Calculated properties

Within r2SCAN, Fe2ZrGa (Pmma) is found to have a shortest Fe–Fe distance of 2.40 Å, a nearest-neighbour Fe–Ga distance of 2.51 Å and a nearest-neighbour Fe–Zr distance of 2.71 Å.